[r²SCAN+rVV10 shifted to the HSE06 gap] trigonal C6H18ClN3O7S (P31c, #159): refractive index at long wavelengths = 1.63, electronic permittivity = 2.66, refractive index at 589 nm = 1.64, birefringence at long wavelengths = 0.011, birefringence at 589 nm = 0.011, Abbe number = 73
[r²SCAN] hexagonal Mg3PdAl3Ge2 (P-62m, #189): formation energy = -0.38 eV per atom